1. Sn23.8Zn9.3W2.5O64.4 glass: r²SCAN (remark: a learned potential made the glass) ε(0) 13.6
2. Hf21.8Si8.5Y6.7O47.9N15.1 glass: r²SCAN (remark: a learned potential made the glass) ε(0) 17.0
3. amorphous Ge15As10Te46Se29: r²SCAN (remark: a learned potential made the glass) ε(0) 17.6
4. Zr22.8Al7.6Ti4.2O65.4 glass: r²SCAN (remark: a learned potential made the glass) ε(0) 20.1
5. Hf20.1La14Sc1.8O64 glass: r²SCAN (remark: a learned potential made the glass) ε(0) 21.1
6. amorphous Ge37As24Te39: r²SCAN (remark: a learned potential made the glass) ε(0) 27.6
7. antimony-selenium-sulfur glass (30 at.% Sb, 41 at.% Se and 29 at.% S): r²SCAN (remark: a learned potential made the glass) ε(0) 20.3
8. La18.3Nb11.4Ti4.8O65.5 glass: r²SCAN (remark: a learned potential made the glass) ε(0) 21.9
9. Sb2Se3 glass: r²SCAN (remark: a learned potential made the glass) ε(0) 27.3
10. Zr24.3Si7.1Al2.4O66.3 glass: r²SCAN (remark: a learned potential made the glass) ε(0) 17.3
11. Hf25.8Al7.9Si6O30.2N30.2 glass: r²SCAN (remark: a learned potential made the glass) ε(0) 19.6
12. silicon-arsenic-selenium glass (16 at.% Si, 45 at.% As and 39 at.% Se): r²SCAN (remark: a learned potential made the glass) ε(0) 9.56
13. amorphous Ge24In20Te56: r²SCAN (remark: a learned potential made the glass) ε(0) 25.1
14. Si27.8Zr7.8O50.9N13.5 glass: r²SCAN (remark: a learned potential made the glass) ε(0) 7.79
15. Zr31Sr3.4O65.5 glass: r²SCAN (remark: a learned potential made the glass) ε(0) 21.9
16. Hf18.6Ta11.3Zr1.6O68.6 glass: r²SCAN (remark: a learned potential made the glass) ε(0) 18.7
17. germanium-arsenic-tellurium glass (29 at.% Ge, 5 at.% As and 66 at.% Te): r²SCAN (remark: a learned potential made the glass) ε(0) 28.2
18. amorphous Si51Al43B6 oxide: r²SCAN (remark: a learned potential made the glass) ε(0) 5.14
19. amorphous Nb36Ta34Zr30 oxide: r²SCAN (remark: a learned potential made the glass) ε(0) 22.8
20. B27.2Ca16O56.8 glass: r²SCAN (remark: a learned potential made the glass) ε(0) 7.76
21. Ge2Te3Se5 glass: r²SCAN (remark: a learned potential made the glass) ε(0) 13.2
22. amorphous Ge37S63: r²SCAN (remark: a learned potential made the glass) ε(0) 8.03
23. Zr17.8Si8.4Nb6.1O67.7 glass: r²SCAN (remark: a learned potential made the glass) ε(0) 17.2
24. Al28.6Zr7.6Ti1.9O61.9 glass: r²SCAN (remark: a learned potential made the glass) ε(0) 10.9